Computed values

1. Ba3WO6 in P2_1/c, No. 14: DFT (r2SCAN) total magnetic moment per atom 0.00 μB/atom
2. Ag11AlTcO4(PO4)3 in P1, No. 1: DFT (r2SCAN) total magnetic moment per atom 0.00 μB/atom
3. CsCu5O3 in P-3m1, No. 164: r²SCAN+U+rVV10 total magnetic moment per atom 0.00 μB/atom
4. YCuSb in P-6m2: DFT (r2SCAN) total magnetic moment per atom 0.00 μB/atom
5. Li8HfO6 in R-3, No. 148: DFT (r2SCAN) total magnetic moment per atom 0.00 μB/atom
6. Ba6Ti4O13(O2) in Pm, No. 6: r²SCAN+rVV10 total magnetic moment per atom 0.00 μB/atom
7. TaW2Co2NiB3 in Pnma: DFT (r2SCAN) total magnetic moment per atom 0.00 μB/atom
8. Mg2Zn2Ti3O10 in C2/c: hybrid DFT (HSE06) total magnetic moment per atom 0.00 μB/atom